We ran r2SCAN meta-GGA on ReOs3Ir3 (Pbcm, orthorhombic) and found that its mass per unit volume is 22.37 g/cc, its formation energy ΔEcp relative to the most competing phases is 17 meV atom⁻¹, its cohesive energy of the solid is 7.71 eV per atom and its D(EF) is 0.66 per eV per atom.

When La3IrIn5 (P-62m, hexagonal) is calculated with r2SCAN meta-GGA, the ΔEf is -0.72 eV per atom.

We ran r2SCAN meta-GGA on δ-NiIn (Pm-3m, cubic) and found that its rms group velocity of electrons at the Fermi energy is 8.18 10⁵ m/s, its a-axis plasma energy ħω_p is 7.02 eV, its Drude plasma frequency for E ∥ b is 7.02 eV and its plasma frequency along the c axis is 7.02 eV.

When YCuF4 (I41/a, tetragonal) is calculated with r2SCAN meta-GGA, the ΔEf is -3.30 eV per atom.

When BaAcS2 (R-3m, rhombohedral) is calculated with r2SCAN meta-GGA, the mass per unit volume is 5.85 g/cc, the formation energy ΔEcp relative to the most competing phases is 0 meV atom⁻¹, the cohesive energy of the solid is 5.23 eV per atom and the D(EF) is 0.37 per eV per atom.

When a Cl_i center in M-yttrium orthoniobate is calculated with r2SCAN, against HSE06's band edges, the donor level below the CBM is 3.17 eV, the deepest defect energy level (above the VBM or below the CBM, whichever is closer) is 2.07 eV and the acceptor energy level EA measured from the top of the valence band is 2.07 eV.

We ran r2SCAN meta-GGA on a (010)-oriented surface of Ba7Ru8O32 (P1, triclinic) and found that its ΔE_H2O* (r2SCAN) is -0.70 eV.

When KNbN2 (C2/c, monoclinic) is calculated with HSE06 hybrid DFT, the calculated smallest direct band-gap energy Eg,dir is 3.15 eV.